tetragonal Rh-Cu compound Rh2Cu3 (#139), P = 4 GPa | TASK (remark: doubtful) | magnetization M 0.3 μ_B/atom
monoclinic Fe-Rh-Au compound Fe2RhAu (#12) | vdW-DF-cx | magnetization M 1.7 μ_B/atom